DFT results

## clean m-HfO2(001), surface Hf atom (bonded to 6 O; 0.9 Å below the adsorbate-free surface's top heavy atom) beside intact adsorbed trisilylamine, 0.95 nm⁻² coverage
HSE06 ΔSCF on r2SCAN+rVV10 geometries results
remark: its lab check passed, but had no case like this; the surface is metastable, as it has a lower form; at best metastable, as a reacted form is lower; a bond of the surface opens; less sure for a transition metal in a compound
Hf 4f7/2 CLS relative to the substrate component: 0.11 eV